* 4H-silicon carbide, V_Si-S_C pair, ground-state structure at each charge state q: DFT (r2SCAN) (remark: the spin is unsure; not checked against measurements) relaxation volume (charge +1, Fermi level at the valence band top) 8.4 Å³, relaxation volume (charge +1, Fermi level at the conduction band bottom) 8.7 Å³, slope of the formation energy with tensile biaxial strain in the (001) plane (charge +1, Fermi level at the valence band top) -229 meV/%, slope of the formation energy with tensile strain under uniaxial stress along [100] (charge +1, Fermi level at the valence band top, minimum over orientations) -116 meV/%, slope of the formation energy with tensile strain under uniaxial stress along [100] (charge +1, Fermi level at the valence band top, maximum over orientations) -79 meV/%